r2SCAN gives Ru_Co (next to 10 Co and 2 Nb) in NbCo5 in C2/c, No. 15 (1 in 30) (remark: doubtful) a ΔE_sub of -0.04 eV.
r²SCAN+rVV10 predicts that Pb_Bi in FeBi2HfO6 in P21/c, No. 14 (1 in 8) (remark: doubtful: it includes the strain energy of another functional's geometry) has a ΔE_sub of -0.80 eV.
HSE06 gives Zn_Si in BaSi2 in P6/mmm, No. 191 (1 in 24) a ΔE_sub of -0.93 eV.
r²SCAN+D4 gives Sr_K (9-fold site) in K2HZnSbS4 in P-1, No. 2 (1 in 8) (remark: doubtful: a missing or small moment may come from starting with too little spin, or none) a ΔE_sub of -0.39 eV.
optPBE-vdW gives Pd_Ti in rock-salt TiC (1 in 16) (remark: doubtful: it includes the strain energy of another functional's geometry) a ΔE_sub of 4.96 eV.
HSE06 gives Sb_Ge (site 3 of 6) in Sn2SiGe3 in P1, No. 1 (1 in 12) (remark: doubtful) a ΔE_sub of 0.60 eV.
BLYP gives Sr_K in K3B6O10Br in R3m, No. 160 (1 in 6) (remark: doubtful: it includes the strain energy of another functional's geometry) a ΔE_sub of 0.98 eV.
r2SCAN predicts that Fe_Ru in MgRu2Ge2 in P4/mbm, No. 127 (1 in 12) has a ΔE_sub of 1.27 eV.
SevenNet-l3i5 (machine-learned potential) gives Bi_Sb in famatinite (Cu3SbS4) (1 in 4) a ΔE_sub of 0.17 eV.
MACE-MPA-0 (machine-learned potential) gives Bi_Te (next to 1 Cd, 1 Pb and 4 Sn) in Pb2CdSnTe4 in P4mm, No. 99 (1 in 16) a ΔE_sub of 0.93 eV.
PET-MAD-S 1.6 (machine-learned potential) predicts that Ge substituting for Ga (site 1 of 3) in In4Ga3P6As in R3m (1 in 9) has a ΔE_sub of 1.25 eV.
PBEsol+D3(BJ) gives Bi_Se (site 1 of 2) in Cu3PS2Se2 in Pmn21, No. 31 (1 in 8) (remark: doubtful: it includes the strain energy of another functional's geometry) a ΔE_sub of 1.69 eV.